First-principles data

formula; space group; case; observed; method; remark; result
zinc-blende BeSe; F-43m; +2% uniaxial strain along [110]; unstrained BeSe (zincblende, F-43m): smallest direct gap = 5.5 eV (direct gap at zone centre); DFT-LDA; -; theoretical smallest direct gap 4.214 eV
Ge₂Si; I4̄m2; +2% equibiaxial strain in (001); -; DFT-LDA; -; lowest optical phonon at the zone centre (negative if imaginary) 81.64 cm⁻¹
Al₂SeS; -; 2D form, under an in-plane biaxial strain of +3%; -; HSE; -; electron affinity 3.78 eV
PbSrSn2O6; P4/mmm; -; -; GGA-PBEsol; doubtful: it includes the strain energy of another functional's geometry; energy of formation -1.86 eV per atom
AuSn8Sb; C222; -; -; GGA-PBEsol; -; energy of formation -0.01 eV per atom
Cd₂SSe; P4/mmm; -; -; r²SCAN+rVV10; doubtful: the gap is so narrow that the bands may be crossed or inverted; theoretical smallest direct gap 0.979 eV
Zn₄Bi₂S; P4/mmm; -; -; PBE+D3; -; volume 24.6 Å³ per atom
Fe; Im-3m; +1.6% biaxial strain in the (001) plane; unstrained Fe (bcc, Im-3m): saturation moment per atom = 2.2 μB (0 K); GGA-PBE; -; net moment 2.11 μB per atom